{"formula": "MoP", "sg": "P-6m2", "case": "(11-20) surface, WC-type structure, 16.2 Å slab, cut between atomic planes 1.62 Å apart, with Mo and P outermost on both sides, reconstructed in a cell of 3.18 × 11.21 Å, on one of the slab's two faces, for the P atom 1.92 Å below the outermost atom", "xc": "r2SCAN", "remark": "r2SCAN probably overstates the clean faces' magnetism; may depend on the slab's thickness", "Bader charge [e]": -0.79, "shortest P-Mo distance [Å]": 2.41}
{"formula": "InP", "sg": "F-43m", "case": "(100) surface plane, In atom 1.82 Å beneath the outermost atom of a slab with a stepped cut, thickness 20.7 Å, in-plane cell 5.91 Å × 5.91 Å", "xc": "r2SCAN", "remark": "the clean faces are a reconstruction, which may need heat to form; may depend on the slab's thickness", "Bader charge [e]": 0.88, "shortest In-P distance [Å]": 2.566}
{"formula": "FeAl", "sg": "Pm-3m", "case": "(100) surface plane, 17.0 Å slab exposing Fe on one surface and Al on the other, cut between planes 1.42 Å apart, 5.68 × 5.68 Å reconstructed mesh, below the Fe-terminated surface, the Al atom 1.73 Å deeper than the outermost atom", "xc": "r2SCAN", "remark": "a lower, probably false magnetic state was set aside", "Bader charge [e]": 1.97, "shortest Al-Fe distance [Å]": 2.35}
{"formula": "BeO", "sg": "P6₃mc", "case": "(0001) surface plane, wurtzite phase, slab thickness 21.9 Å, stepped cut, in-plane cell vectors of 5.39 and 5.39 Å at 60° to each other, O at a depth of 0.70 Å from the outermost atom on one face", "xc": "r2SCAN", "remark": "may depend on the slab's thickness", "Bader charge [e]": -1.71, "shortest O-Be distance [Å]": 1.527}